formula & symmetry & theory & calculated band gap E$_g$ [eV] \\
\hline
Ba$_2$Sr$_2$RhAu & P$\bar{4}$m2 & HSEsol & 0.0 \\